Simulation summary

* Ga$_4$Ca$_3$O$_9$ [Cmm2, #35], point defect V$_{O}^{×}$, site 4d at 0.1 0 0.34, O-rich: DFT-r2SCAN formation energy 4.1 eV
* Zn$_6$Mo [Fm-3m, #225], point defect V$_{Zn}^{×}$, Zn-rich: DFT-r2SCAN formation energy 2.0 eV
* wurtzite-stannite ZnAg$_2$GeS$_4$, point defect V$_{Zn}^{×}$, Zn-rich: DFT-r2SCAN formation energy 3.1 eV
* In$_2$Zn$_5$Ba$_3$O$_{11}$ [F-43m, #216], point defect V$_{O}^{×}$, site 4b at 0.5 0.5 0.5, O-rich: DFT-r2SCAN formation energy 3.1 eV
* TiS3 [P21/m], neutral Ti vacancy, Ti-rich: r2SCAN+rVV10 (remark: ends as S on Ti's site beside a vacancy of S) formation energy 6.7 eV
* In$_2$PdLa [Cmcm, #63], point defect V$_{Pd}^{×}$, Pd-rich: DFT-r2SCAN formation energy 2.0 eV
* alpha-V$_2$O$_5$, point defect v$_{O}^{×}$, site 4e at 0.25 0.1 0.49, O-rich: r2SCAN+rVV10 formation energy 2.1 eV
* beta-K2SO4-type Ba$_2$SiO$_4$, point defect V$_{Si}^{×}$, Si-rich: DFT-r2SCAN formation energy 12.4 eV
* Tb$_4$Na$_5$Si$_4$O$_{16}$F [I-4, #82], point defect V$_{F}^{×}$, F-rich: DFT-r2SCAN formation energy 6.8 eV
* RuSiP3O11 [R-3c], neutral Si vacancy, Si-rich: DFT-r2SCAN formation energy 10.8 eV
* MgBa$_2$Si$_2$O$_7$ [P-42$_1$m, #113], point defect V$_{Ba}^{×}$, Ba-rich: DFT-r2SCAN formation energy 11.0 eV
* Mo$_2$ZnO$_4$ [Fd-3m, #227], point defect V$_{Zn}^{×}$, Zn-rich: r2SCAN+U formation energy 3.3 eV
* Pr3Pd6Sb5 [Pmmn], neutral Pd vacancy, site 2b at 0.25 0.75 0.48, Pd-rich: DFT-r2SCAN formation energy 0.8 eV
* Ga$_5$Co$_{11}$Mn$_4$ [R-3m, #166], point defect V$_{Mn}^{×}$, site 6c at 0 0 0.2, Mn-rich: DFT-r2SCAN (remark: ends as Co on Mn's site beside a vacancy of Co) formation energy 1.4 eV
* MnMo$_4$V$_5$ [P4/mmm, #123], point defect v$_{Mn}^{×}$, Mn-rich: DFT-r2SCAN formation energy 3.1 eV
* zinc blende ZnTe, point defect V$_{Te}^{×}$, Te-rich: r2SCAN+rVV10 formation energy 3.5 eV